r2SCAN+SOC run on La6In2CO [No. 225], Si_C center, 1-in-4 replacement (remark: doubtful) finished: substitution energy E_sub = 1.28 eV
r2SCAN+rVV10 run on Ni2ZnSnPb3 [No. 8] finished: mean atomic volume = 20.9 Å³/atom